Bi2 Hf2 Ni1 Ru1 (I-42d, no. 122) by SevenNet-0 (machine-learned potential) → E_f -0.36 eV atom⁻¹
Cd2 Hg2 Te5 Zn1 (I-4m2, no. 119) by BLYP (remark: doubtful: it includes the strain energy of another functional's geometry) → E_f -0.28 eV atom⁻¹
CuHgF5 (C2/m) by GGA-PBEsol → E_f -1.35 eV atom⁻¹
Ta2CrMn (Fm-3m) by RPA@PBEsol (remark: doubtful: it includes the strain energy of another functional's geometry) → E_f -0.15 eV atom⁻¹